First-principles data

| crystal | case | functional | remark | result |
|---|---|---|---|---|
| isolated system of one neutral nitrogen atom and one neutral mercury atom | lowest electronic state found, classical scattering by the repulsive part of the potential, Hg striking N at rest, by laboratory energy | scalar-relativistic r2SCAN | not checked against measurements | nuclear stopping cross-section S<sub>n</sub>(E) at E = 1532 eV 559 eV Å²; nuclear stopping cross-section S<sub>n</sub>(E) at E = 4596 eV 1010 eV Å²; nuclear stopping cross-section S<sub>n</sub>(E) at E = 15321 eV 1730 eV Å²; nuclear stopping cross-section S<sub>n</sub>(E) at E = 45963 eV 2470 eV Å² |
| isolated system of one neutral silver atom and one neutral gold atom | lowest electronic state found, classical scattering by the repulsive part of the potential, Au striking Ag at rest, by laboratory energy | scalar-relativistic r2SCAN | not checked against measurements | nuclear stopping cross-section S<sub>n</sub>(E) at E = 283 eV 721 eV Å²; nuclear stopping cross-section S<sub>n</sub>(E) at E = 848 eV 1420 eV Å²; nuclear stopping cross-section S<sub>n</sub>(E) at E = 2826 eV 2730 eV Å²; nuclear stopping cross-section S<sub>n</sub>(E) at E = 8478 eV 4630 eV Å² |
| isolated system of one neutral potassium atom and one neutral copper atom | lowest electronic state found, classical scattering by the repulsive part of the potential, Cu striking K at rest, by laboratory energy | scalar-relativistic r2SCAN | not checked against measurements | nuclear stopping cross-section S<sub>n</sub>(E) at E = 263 eV 394 eV Å²; nuclear stopping cross-section S<sub>n</sub>(E) at E = 788 eV 698 eV Å²; nuclear stopping cross-section S<sub>n</sub>(E) at E = 2625 eV 1240 eV Å²; nuclear stopping cross-section S<sub>n</sub>(E) at E = 7876 eV 1830 eV Å² |
| isolated system of one neutral titanium atom and one neutral platinum atom | lowest electronic state found, classical scattering by the repulsive part of the potential, Pt striking Ti at rest, by laboratory energy | scalar-relativistic r2SCAN | not checked against measurements | nuclear stopping cross-section S<sub>n</sub>(E) at E = 508 eV 659 eV Å²; nuclear stopping cross-section S<sub>n</sub>(E) at E = 1523 eV 1300 eV Å²; nuclear stopping cross-section S<sub>n</sub>(E) at E = 5076 eV 2480 eV Å²; nuclear stopping cross-section S<sub>n</sub>(E) at E = 15227 eV 4020 eV Å² |
| isolated system of one neutral manganese atom and one neutral iron atom | lowest electronic state found, classical scattering by the repulsive part of the potential, Mn striking Fe at rest, by laboratory energy | scalar-relativistic r2SCAN | not checked against measurements | nuclear stopping cross-section S<sub>n</sub>(E) at E = 198 eV 283 eV Å²; nuclear stopping cross-section S<sub>n</sub>(E) at E = 595 eV 540 eV Å²; nuclear stopping cross-section S<sub>n</sub>(E) at E = 1984 eV 996 eV Å²; nuclear stopping cross-section S<sub>n</sub>(E) at E = 5951 eV 1580 eV Å² |
| isolated system of one neutral germanium atom and one neutral thallium atom | lowest electronic state found, classical scattering by the repulsive part of the potential, Ge striking Tl at rest, by laboratory energy | scalar-relativistic r2SCAN | not checked against measurements | nuclear stopping cross-section S<sub>n</sub>(E) at E = 136 eV 255 eV Å²; nuclear stopping cross-section S<sub>n</sub>(E) at E = 407 eV 501 eV Å²; nuclear stopping cross-section S<sub>n</sub>(E) at E = 1355 eV 951 eV Å²; nuclear stopping cross-section S<sub>n</sub>(E) at E = 4066 eV 1570 eV Å² |
| isolated system of one neutral hydrogen atom and one neutral antimony atom | lowest electronic state found, classical scattering by the repulsive part of the potential, Sb striking H at rest, by laboratory energy | scalar-relativistic r2SCAN | not checked against measurements | nuclear stopping cross-section S<sub>n</sub>(E) at E = 12179 eV 235 eV Å²; nuclear stopping cross-section S<sub>n</sub>(E) at E = 36538 eV 328 eV Å²; nuclear stopping cross-section S<sub>n</sub>(E) at E = 121794 eV 404 eV Å²; nuclear stopping cross-section S<sub>n</sub>(E) at E = 365381 eV 389 eV Å² |
| isolated system of one neutral sodium atom and one neutral hafnium atom | lowest electronic state found, classical scattering by the repulsive part of the potential, Hf striking Na at rest, by laboratory energy | scalar-relativistic r2SCAN | not checked against measurements | nuclear stopping cross-section S<sub>n</sub>(E) at E = 876 eV 635 eV Å²; nuclear stopping cross-section S<sub>n</sub>(E) at E = 2629 eV 1100 eV Å²; nuclear stopping cross-section S<sub>n</sub>(E) at E = 8764 eV 1890 eV Å²; nuclear stopping cross-section S<sub>n</sub>(E) at E = 26292 eV 2850 eV Å² |
| isolated system of one neutral argon atom and one neutral arsenic atom | lowest electronic state found, classical scattering by the repulsive part of the potential, As striking Ar at rest, by laboratory energy | scalar-relativistic r2SCAN | not checked against measurements | nuclear stopping cross-section S<sub>n</sub>(E) at E = 288 eV 503 eV Å²; nuclear stopping cross-section S<sub>n</sub>(E) at E = 863 eV 869 eV Å²; nuclear stopping cross-section S<sub>n</sub>(E) at E = 2875 eV 1410 eV Å²; nuclear stopping cross-section S<sub>n</sub>(E) at E = 8626 eV 2060 eV Å² |
| isolated system of one neutral chlorine atom and one neutral lanthanum atom | lowest electronic state found, classical scattering by the repulsive part of the potential, Cl striking La at rest, by laboratory energy | scalar-relativistic r2SCAN | not checked against measurements | nuclear stopping cross-section S<sub>n</sub>(E) at E = 126 eV 192 eV Å²; nuclear stopping cross-section S<sub>n</sub>(E) at E = 377 eV 345 eV Å²; nuclear stopping cross-section S<sub>n</sub>(E) at E = 1255 eV 566 eV Å²; nuclear stopping cross-section S<sub>n</sub>(E) at E = 3766 eV 829 eV Å² |
| an isolated pair of neutral Ni and Ru atoms | lowest electronic state found, classical scattering by the repulsive part of the potential, Ni striking Ru at rest, by laboratory energy | scalar-relativistic r2SCAN | not checked against measurements | nuclear stopping cross-section S<sub>n</sub>(E) at E = 158 eV 275 eV Å²; nuclear stopping cross-section S<sub>n</sub>(E) at E = 474 eV 532 eV Å²; nuclear stopping cross-section S<sub>n</sub>(E) at E = 1581 eV 1010 eV Å²; nuclear stopping cross-section S<sub>n</sub>(E) at E = 4742 eV 1660 eV Å² |
| an isolated pair of neutral Ni and Lu atoms | lowest electronic state found, classical scattering by the repulsive part of the potential, Lu striking Ni at rest, by laboratory energy | scalar-relativistic r2SCAN | not checked against measurements | nuclear stopping cross-section S<sub>n</sub>(E) at E = 398 eV 585 eV Å²; nuclear stopping cross-section S<sub>n</sub>(E) at E = 1194 eV 1160 eV Å²; nuclear stopping cross-section S<sub>n</sub>(E) at E = 3981 eV 2290 eV Å²; nuclear stopping cross-section S<sub>n</sub>(E) at E = 11943 eV 3860 eV Å² |
| an isolated pair of neutral Co and Sr atoms | lowest electronic state found, classical scattering by the repulsive part of the potential, Sr striking Co at rest, by laboratory energy | scalar-relativistic r2SCAN | not checked against measurements | nuclear stopping cross-section S<sub>n</sub>(E) at E = 249 eV 433 eV Å²; nuclear stopping cross-section S<sub>n</sub>(E) at E = 746 eV 840 eV Å²; nuclear stopping cross-section S<sub>n</sub>(E) at E = 2487 eV 1600 eV Å²; nuclear stopping cross-section S<sub>n</sub>(E) at E = 7460 eV 2470 eV Å² |
| isolated system of one neutral boron atom and one neutral sulfur atom | lowest electronic state found, classical scattering by the repulsive part of the potential, S striking B at rest, by laboratory energy | scalar-relativistic r2SCAN | not checked against measurements | nuclear stopping cross-section S<sub>n</sub>(E) at E = 397 eV 280 eV Å²; nuclear stopping cross-section S<sub>n</sub>(E) at E = 1190 eV 406 eV Å²; nuclear stopping cross-section S<sub>n</sub>(E) at E = 3966 eV 544 eV Å²; nuclear stopping cross-section S<sub>n</sub>(E) at E = 11897 eV 581 eV Å² |
| isolated system of one neutral germanium atom and one neutral technetium atom | lowest electronic state found, classical scattering by the repulsive part of the potential, Tc striking Ge at rest, by laboratory energy | scalar-relativistic r2SCAN | not checked against measurements | nuclear stopping cross-section S<sub>n</sub>(E) at E = 235 eV 498 eV Å²; nuclear stopping cross-section S<sub>n</sub>(E) at E = 704 eV 936 eV Å²; nuclear stopping cross-section S<sub>n</sub>(E) at E = 2348 eV 1690 eV Å²; nuclear stopping cross-section S<sub>n</sub>(E) at E = 7044 eV 2740 eV Å² |
| isolated system of one neutral strontium atom and one neutral gold atom | lowest electronic state found, classical scattering by the repulsive part of the potential, Sr striking Au at rest, by laboratory energy | scalar-relativistic r2SCAN | not checked against measurements | nuclear stopping cross-section S<sub>n</sub>(E) at E = 144 eV 319 eV Å²; nuclear stopping cross-section S<sub>n</sub>(E) at E = 433 eV 625 eV Å²; nuclear stopping cross-section S<sub>n</sub>(E) at E = 1445 eV 1210 eV Å²; nuclear stopping cross-section S<sub>n</sub>(E) at E = 4335 eV 1990 eV Å² |
| an isolated pair of neutral Mg and Y atoms | lowest electronic state found, classical scattering by the repulsive part of the potential, Mg striking Y at rest, by laboratory energy | scalar-relativistic r2SCAN | not checked against measurements | nuclear stopping cross-section S<sub>n</sub>(E) at E = 127 eV 162 eV Å²; nuclear stopping cross-section S<sub>n</sub>(E) at E = 382 eV 263 eV Å²; nuclear stopping cross-section S<sub>n</sub>(E) at E = 1273 eV 425 eV Å²; nuclear stopping cross-section S<sub>n</sub>(E) at E = 3820 eV 587 eV Å² |
| isolated system of one neutral silicon atom and one neutral iodine atom | lowest electronic state found, classical scattering by the repulsive part of the potential, I striking Si at rest, by laboratory energy | scalar-relativistic r2SCAN | not checked against measurements | nuclear stopping cross-section S<sub>n</sub>(E) at E = 552 eV 718 eV Å²; nuclear stopping cross-section S<sub>n</sub>(E) at E = 1656 eV 1240 eV Å²; nuclear stopping cross-section S<sub>n</sub>(E) at E = 5519 eV 2090 eV Å²; nuclear stopping cross-section S<sub>n</sub>(E) at E = 16556 eV 2960 eV Å² |
| an isolated pair of neutral I and Bi atoms | lowest electronic state found, classical scattering by the repulsive part of the potential, I striking Bi at rest, by laboratory energy | scalar-relativistic r2SCAN | not checked against measurements | nuclear stopping cross-section S<sub>n</sub>(E) at E = 161 eV 486 eV Å²; nuclear stopping cross-section S<sub>n</sub>(E) at E = 482 eV 939 eV Å²; nuclear stopping cross-section S<sub>n</sub>(E) at E = 1607 eV 1810 eV Å²; nuclear stopping cross-section S<sub>n</sub>(E) at E = 4822 eV 3010 eV Å² |
| isolated system of one neutral neon atom and one neutral manganese atom | lowest electronic state found, classical scattering by the repulsive part of the potential, Ne striking Mn at rest, by laboratory energy | scalar-relativistic r2SCAN | not checked against measurements | nuclear stopping cross-section S<sub>n</sub>(E) at E = 137 eV 139 eV Å²; nuclear stopping cross-section S<sub>n</sub>(E) at E = 410 eV 222 eV Å²; nuclear stopping cross-section S<sub>n</sub>(E) at E = 1367 eV 353 eV Å²; nuclear stopping cross-section S<sub>n</sub>(E) at E = 4102 eV 477 eV Å² |
| isolated system of one neutral argon atom and one neutral cesium atom | lowest electronic state found, classical scattering by the repulsive part of the potential, Ar striking Cs at rest, by laboratory energy | scalar-relativistic r2SCAN | not checked against measurements | nuclear stopping cross-section S<sub>n</sub>(E) at E = 130 eV 244 eV Å²; nuclear stopping cross-section S<sub>n</sub>(E) at E = 390 eV 417 eV Å²; nuclear stopping cross-section S<sub>n</sub>(E) at E = 1301 eV 670 eV Å²; nuclear stopping cross-section S<sub>n</sub>(E) at E = 3902 eV 972 eV Å² |
| isolated system of one neutral boron atom and one neutral calcium atom | lowest electronic state found, classical scattering by the repulsive part of the potential, B striking Ca at rest, by laboratory energy | scalar-relativistic r2SCAN | not checked against measurements | nuclear stopping cross-section S<sub>n</sub>(E) at E = 127 eV 84.6 eV Å²; nuclear stopping cross-section S<sub>n</sub>(E) at E = 381 eV 133 eV Å²; nuclear stopping cross-section S<sub>n</sub>(E) at E = 1270 eV 174 eV Å²; nuclear stopping cross-section S<sub>n</sub>(E) at E = 3809 eV 198 eV Å² |
| an isolated pair of neutral Al and Ca atoms | lowest electronic state found, classical scattering by the repulsive part of the potential, Al striking Ca at rest, by laboratory energy | scalar-relativistic r2SCAN | not checked against measurements | nuclear stopping cross-section S<sub>n</sub>(E) at E = 167 eV 269 eV Å²; nuclear stopping cross-section S<sub>n</sub>(E) at E = 502 eV 422 eV Å²; nuclear stopping cross-section S<sub>n</sub>(E) at E = 1673 eV 608 eV Å²; nuclear stopping cross-section S<sub>n</sub>(E) at E = 5020 eV 785 eV Å² |
| an isolated pair of neutral Cr and I atoms | lowest electronic state found, classical scattering by the repulsive part of the potential, I striking Cr at rest, by laboratory energy | scalar-relativistic r2SCAN | not checked against measurements | nuclear stopping cross-section S<sub>n</sub>(E) at E = 344 eV 666 eV Å²; nuclear stopping cross-section S<sub>n</sub>(E) at E = 1032 eV 1230 eV Å²; nuclear stopping cross-section S<sub>n</sub>(E) at E = 3441 eV 2120 eV Å²; nuclear stopping cross-section S<sub>n</sub>(E) at E = 10322 eV 3310 eV Å² |